DFT results

An N atom (in H5N2Si; bonded to H, N and Si; accepting an H bond from N) of the adsorbed product of the step N-SiH2Cl* + N2H4 → N-SiH2(NHNH2)* + HCl (earlier: SiH2Cl2 binds at N-H and loses Cl as HCl) on β-Si3N4(0001) surface with 6.0 NH2 and 6.0 NH groups per nm² (adsorbed at an areal density of 0.67/nm²) was studied in PBEsol ΔSCF on r2SCAN+rVV10 geometries (remark: its lab check passed, but had no case like this; the product may have lower forms), where its core-level N 1s binding energy (from the vacuum level of the adsorbate-free surface, calibrated to one measured line) equals 403.57 eV and its core-level N 1s binding-energy shift (relative to the substrate's own line) equals 3.01 eV.